First-principles data

Crystal  Space group  Method  Result
chromium vanadium oxide (Cr2V4O13)  P21/c, no. 14  r2SCAN+U  3d-projected electron count per Cr site in the occupied bands 4.0; occupied Cr 3d band center relative to the valence band maximum -2.34 eV; 3d-projected electron count per V site in the occupied bands 2.9; occupied V 3d band center relative to the valence band maximum -4.12 eV; 2p-projected electron count per O site in the occupied bands 4.8; occupied O 2p band center relative to the valence band maximum -3.24 eV
barium platinum antimonide (Ba6Pt3Sb)  P21/m, no. 11  r²SCAN  main component Vzz of the EFG tensor at Sb -5.99 ×10²¹ V/m²; Sb-site field-gradient asymmetry parameter 0.47; modulus of the antimony nuclear quadrupole coupling e²Qq/h 78.7 MHz; highest pure quadrupole resonance frequency of antimony 22.7 MHz
SrSi  Pnma  r²SCAN  minimum Si–Si interatomic distance 2.48 angstrom; shortest Sr–Si bond length 3.26 angstrom
Ba3CoC4  C2/m  r²SCAN  DOS at the Fermi level 0.34 per eV per atom